Computed values

Compound; Case; Theory; Remark; Result
thermal ALD of Ir on Ir(111) from Ir(C2H4)2(acac), then chd; doses: 10 Pa for 2 s then 100 Pa for 10 s, with 5 s purges, acac: acetylacetonate, chd: 1,3-cyclohexadiene; a mean-field microkinetic model on rev-vdW-DF2 (worse than guessing on published processes); "this model missed its lab check; the model has no sink for the precursor's carbon, so any that stays limits growth; no growth of Ir, with solid C favoured; that may be false, as this functional puts deposition too far uphill; not yet steady"; net Ir growth per cycle (100 °C) 0.12 atoms/nm²
thermal ALD of IrSi on Si-terminated IrSi(011) (axes b < a < c) from IrH(PF3)4, then SiH3Cl; doses: 10 Pa for 2 s then 100 Pa for 10 s, with 5 s purges; a mean-field microkinetic model on optB88-vdW//rev-vdW-DF2 (worse than guessing on published processes); "this model missed its lab check; growth from the precursor alone may be false; saturation is unsure, as dense layers rebuild the surface; no growth of IrSi, with solid SiP favoured; that may be false, as this functional puts deposition too far uphill"; "net Ir growth per cycle (200 °C) 0.00 atoms/nm²; net Si growth per cycle (200 °C) 0.00 atoms/nm²; net Ir growth per cycle (400 °C) 0.0053 atoms/nm²; net Si growth per cycle (400 °C) 0.0088 atoms/nm²"